* Al (aluminum) [Fm-3m], vacancy-assisted Cd migration, substitutional on the Al site, paired with V_Al: r²SCAN (remark: not checked against measurements) 3D migration barrier 0.78 eV, highest saddle-point energy for solute jumps, relative to the most stable solute–vacancy pair 0.40 eV, binding energy of the solute–vacancy pair (positive values mean binding) 0.18 eV
* diffusion of the interstitial F along the Σ11 (113)[1-10] symmetric tilt grain boundary in fluorite CoSi2: r²SCAN (remark: not checked against measurements; some host atoms leave their sites in the lowest form) migration barrier along [33-2] 3.30 eV